Simulation summary

[r2SCAN] TaTi3Si4 (Pmmm), Zr substituting for Ti (site 2 of 3), 16.7% Zr: N(E) within ~0.4 eV of E_F = 0.525 states/eV per atom
[r2SCAN] TiTaGe2Si2 (C2), In replacing Si (InSi) (10-fold site), 8.33% In-doped: N(E) within ~0.4 eV of E_F = 0.289 states/eV per atom
[PBEsol] Ru4Co2Cu2Al7 (Cm), Mo replacing Ru (MoRu) (next to 7 Al, 2 Co, 2 Cu and 3 Ru), 25% Mo-doped: N(E) within ~0.4 eV of E_F = 0.646 states/eV per atom, DOS spin polarization near E_F = -25.01 %, total magnetic moment per cell = 2.272 μ_B, largest local magnetic moment (spin contribution) = 1.240 μ_B
[vdW-DF-C09] TaSnS3Se (Pm), Ga replacing Sn (GaSn), substitution level 1/4: N(E) within ~0.4 eV of E_F = 0.299 states/eV per atom
[PBE] ZrTiSi2 (Pmn21), neutral Zr vacancy, 32-atom cell: N(E) within ~0.4 eV of E_F = 0.473 states/eV per atom
[LDA (VWN)] rock-salt ScN (Fm-3m), Zr substituting for Sc, 1 in 16: N(E) within ~0.4 eV of E_F = 0.070 states/eV per atom
[PBE] Ag6AlBi (Pmm2), Zn substituting for Al, 1 in 4: N(E) within ~0.4 eV of E_F = 0.273 states/eV per atom
[r²SCAN+D4] Al2NP (R-3m), C replacing N (CN), 14.3% C-doped: N(E) within ~0.4 eV of E_F = 0.148 states/eV per atom
[PBE] CeCo2Si2 (I4/mmm): N(E) within ~0.4 eV of E_F = 1.226 states/eV per atom
[PBE] Tl2VCS (P-6m2), N replacing C (N_C), substitution level 1/7: N(E) within ~0.4 eV of E_F = 0.451 states/eV per atom, DOS spin polarization near E_F = 53.28 %, total magnetic moment per cell = 7.26 μ_B, largest local magnetic moment (spin contribution) = 1.197 μ_B
[LDA] C54 TiGe2 (Fddd): N(E) within ~0.4 eV of E_F = 0.364 states/eV per atom
[LDA] Pt3S2Se4 (C2/m) (remark: doubtful): N(E) within ~0.4 eV of E_F = 0.235 states/eV per atom